First-principles data

Q: What does r²SCAN+rVV10 give for C11H12BrClN2O2 [#2]?
A: The electron effective mass is 5.20 m0.

Task: estimate the r²SCAN+rVV10 result for Na2MgZnSb2 [#72].
Answer: electron effective mass 0.40 m0